Simulation summary

| crystal | case | theory | intrinsic atomic orbital charge summed over the explicit outer waters [e] |
|---|---|---|---|
| Zr(C₂H₃O₃)(OH)(H₂O)₅²⁺ (aq) | dodecahedral, singlet, ligand bound by 1 alcohol OH and 1 carboxyl O, protonated at coordinated alcohol O; ligand, in any protonation state: glycolate | ωB97M-V/SMD//B3LYP-D4 with 12 explicit outer waters | 0.69 |